{"compound": "orthorhombic RuFeCTe", "space_group": "Pmn21", "method": "DFT (PBEsol)", "remark": "not the ground state", "density of states within about 0.2 eV of the Fermi level [states/eV per atom]": 0.914, "spin polarisation near the Fermi level [%]": -36.08, "largest spin moment on one atom [μB]": 1.178}
{"compound": "orthorhombic In2GaSe3", "space_group": "Immm", "system": "lattice parameters set to In2GaTe3 values", "method": "DFT (PBEsol)", "density of states within about 0.2 eV of the Fermi level [states/eV per atom]": 0.378}